Computed values

monoclinic TiGeSiO6 (P2), under uniaxial strain of -3% in the [010] direction by DFT-r2SCAN => maximum distance from Si to its first-shell neighbors 1.618 Å, average transverse strain 1.303 %
monoclinic ordered Ge0.75Si0.25O2 (C2/m), under uniaxial strain of -0.8% in the [100] direction by DFT-PBEsol => maximum distance from Si to its first-shell neighbors 1.830 Å, average transverse strain 0.255 %
La3Si2N3O4 (Immm), +0.75% biaxial strain in the (001) plane by DFT-PBE => maximum distance from Si to its first-shell neighbors 1.892 Å, out-of-plane strain normal to (001) -0.837 %
monoclinic ordered Si1.5Ge0.5C (Cm), at a pressure of 6 GPa by DFT-PBEsol => maximum distance from Si to its first-shell neighbors 2.426 Å, volumetric strain -9.466 %
SiGe (P21/m), -1% biaxial strain in the (001) plane by DFT-PBEsol => maximum distance from Si to its first-shell neighbors 2.399 Å, out-of-plane strain normal to (001) 0.512 %
CoNiSi2 (Pmc21) by DFT-PBE => maximum distance from Si to its first-shell neighbors 2.616 Å
MnP-type nickel monosilicide, +1% (001) biaxial strain by DFT-PBE => maximum distance from Si to its first-shell neighbors 2.705 Å, out-of-plane strain normal to (001) -1.091 %
monoclinic GeSi2N4 (Cc), under uniaxial strain of +0.5% in the [010] direction by DFT-PBE => maximum distance from Si to its first-shell neighbors 1.788 Å, average transverse strain -0.124 %
orthorhombic ordered Si0.5Sn0.5 (Pmma) by DFT-PBEsol => maximum distance from Si to its first-shell neighbors 2.589 Å
orthorhombic Ru5Si3 (Pbam), under uniaxial strain of -2.4% in the [001] direction by DFT (LDA) => maximum distance from Si to its first-shell neighbors 3.092 Å, average transverse strain 0.959 %
monoclinic Ti4PtNi3Si4 (Pm), +1.2% (001) biaxial strain by DFT-r2SCAN => maximum distance from Si to its first-shell neighbors 2.707 Å, out-of-plane strain normal to (001) -0.798 %
Ge3Si3N8 (Pm), +1.2% biaxial strain in the (100) plane by DFT-PBE => maximum distance from Si to its first-shell neighbors 1.801 Å, out-of-plane strain normal to (100) -0.900 %
monoclinic ordered Sn0.5Ge1.5SiN4 (Pm), -1.6% (001) biaxial strain by DFT-PBEsol => maximum distance from Si to its first-shell neighbors 1.797 Å, out-of-plane strain normal to (001) 1.010 %
sinoite (disilicon dinitride oxide), +1% (001) biaxial strain by DFT-PBE => maximum distance from Si to its first-shell neighbors 1.751 Å, out-of-plane strain normal to (001) -0.313 %
orthorhombic Ge5Si (Imm2), -0.75% (001) biaxial strain by DFT-r2SCAN => maximum distance from Si to its first-shell neighbors 2.406 Å, out-of-plane strain normal to (001) 0.521 %
monoclinic WTi3Si4 (Pm), under uniaxial strain of +1% in the [100] direction by DFT-PBEsol => maximum distance from Si to its first-shell neighbors 2.731 Å, average transverse strain -0.263 %
orthorhombic ZrTaTi2Si4 (Pmmm), at a pressure of 6 GPa by DFT-PBEsol => maximum distance from Si to its first-shell neighbors 2.907 Å, volumetric strain -3.847 %
orthorhombic ordered Zr0.5Ti0.5Si (Pmc21) by DFT-PBEsol => maximum distance from Si to its first-shell neighbors 2.855 Å
orthorhombic ordered Sn0.5Ge0.25Si0.25O2 (Pmmm) by DFT-r2SCAN => maximum distance from Si to its first-shell neighbors 1.934 Å
orthorhombic MoGeSi (Cmmm), under uniaxial strain of +2.4% in the [001] direction by DFT-PBE => maximum distance from Si to its first-shell neighbors 2.755 Å, average transverse strain -0.309 %
orthorhombic PtPdSi2 (Pmn21), under uniaxial strain of -1% in the [010] direction by DFT-PBE => maximum distance from Si to its first-shell neighbors 2.849 Å, average transverse strain 0.332 %
beta-NaFeO2-type magnesium silicon nitride by DFT-PBEsol => maximum distance from Si to its first-shell neighbors 1.762 Å
monoclinic Sn5Si7 (Cm), +2% (001) biaxial strain by DFT-r2SCAN => maximum distance from Si to its first-shell neighbors 2.654 Å, out-of-plane strain normal to (001) -0.899 %
monoclinic SnSi2O6 (C2), at a pressure of 3 GPa by DFT-r2SCAN => maximum distance from Si to its first-shell neighbors 1.632 Å, volumetric strain -7.499 %
GeSiO4 (P21), at 8 GPa by DFT-r2SCAN => maximum distance from Si to its first-shell neighbors 1.621 Å, volumetric strain -18.73 %
orthorhombic ordered TiSi0.5Ge0.5 (Pmmm), -1.5% (001) biaxial strain by DFT-PBEsol => maximum distance from Si to its first-shell neighbors 2.890 Å, out-of-plane strain normal to (001) 1.865 %
thortveitite (scandium pyrosilicate) (C2/m), +1% (001) biaxial strain by DFT-PBEsol => maximum distance from Si to its first-shell neighbors 1.644 Å, out-of-plane strain normal to (001) -1.022 %
Si4CGe3 (Amm2), -0.8% uniaxial strain along [010] by DFT-PBEsol => maximum distance from Si to its first-shell neighbors 2.308 Å, average transverse strain 0.204 %
monoclinic W3GeSi5 (Cm), +3.6% (001) biaxial strain by DFT-PBEsol => maximum distance from Si to its first-shell neighbors 2.761 Å, out-of-plane strain normal to (001) -1.690 %
CoPdNi2Si8 (Cm), +1.6% biaxial strain in the (010) plane by DFT-r2SCAN => maximum distance from Si to its first-shell neighbors 2.956 Å, out-of-plane strain normal to (010) -1.267 %
GeSi3O8 (Fmm2), at 12 GPa by DFT-r2SCAN => maximum distance from Si to its first-shell neighbors 1.585 Å, volumetric strain -8.383 %
Pt3Pd2Ni3Si4 (Pm), +0.5% uniaxial strain along [001] by DFT-PBE => maximum distance from Si to its first-shell neighbors 2.775 Å, average transverse strain -0.183 %